Simulation summary

r²SCAN gives an O atom (neighbours In at 2.03 Å (which has 4 O), Zn at 2.05 Å (5 O), In at 2.09 Å (4 O); 2.8 Å from the defect) at an O vacancy holding one H (charge +1; as H on metal; the missing O was bonded to 4 In; nearest metals In at 2.1 Å, In at 2.3 Å, In at 2.5 Å, In at 2.6 Å and Ga at 3.3 Å) in non-crystalline In–Ga–Zn oxide with [In]:[Ga]:[Zn] = 4:1:1 (remark: such values missed their lab check; a learned potential made the glass) a ¹⁷O C_Q of 5.96 MHz and a quadrupolar asymmetry parameter η_Q of 0.46.